Computed values

formula & symmetry & system & method & computed VBM–CBM gap [eV] & measured \\
\hline
HfSiO4 & Fmmm & - & HSE06@PBE & 5.90 & HfSiO4 (amorphous): band gap = 6.0 eV \\
NiAs2 & - & (001) film, about 9 Å thick, with Co for the outermost Ni & GGA-PBE & 0.00 & - \\